With PBEsol, we obtain for In4Al3P5As2 (R3m) an electron band mass of 0.09 m₀.
With PBEsol, we obtain for InGa6P7 (I-4m2) ((110) biaxial strain, ε = +1%) (remark: doubtful) an electron band mass of 0.32 m₀.
Calculations on LiNbOsSn (F-43m) with PBEsol yield an electron band mass of 0.36 m₀.
Calculations on F (I4/m) (at 2 GPa) with rev-vdW-DF2 yield an electron band mass of 2.36 m₀.
Calculations on Sr3WO6 (Fm-3m) with r2SCAN yield an electron band mass of 0.81 m₀.
Calculations on CaTiF6 (Fm-3m) ((001) biaxial strain, ε = +2%) with PBEsol (remark: doubtful: the result may have an error that comes from the set-up or the analysis) yield an electron band mass of 4.57 m₀.
Calculations on GaInO3 (P2/m) with PBEsol yield an electron band mass of 0.23 m₀.
Calculations on BaPb4S5 (Immm) with SOGGA yield an electron band mass of 0.30 m₀.
Calculations on H5NCl2 (Imm2) with rev-vdW-DF2 yield an electron band mass of 0.46 m₀.
Calculations on C5H12N2S (P21/c) (at a pressure of 0.5 GPa) with rVV10 (remark: doubtful) yield an electron band mass of 3.39 m₀.
With TPSS, we obtain for Ga3Al2As5 (I-4m2) an electron band mass of 0.07 m₀.
Calculations on KCdFBrCl (Cm) with AM05 yield an electron band mass of 0.44 m₀.